Calculated properties

1. bare TiN(100) slab, reaction MoOF4 → MoOF4* (between the inhibitors) at a full inhibitor layer of butanethiol (bound by BuSH → C4H9S* + ½ H2; 5.6 per nm²), less one molecule per cell,, cell footprint 1.78 nm²: rev-vdW-DF2//r2SCAN+rVV10 (remark: not checked against measurements; the adsorbed precursor is ionized, so this holds only at about one per cell; the reference layer relaxed to a lower form; the top may be a constrained point on the way into the layer) ΔE‡ (from the adsorbed state) 0.55 eV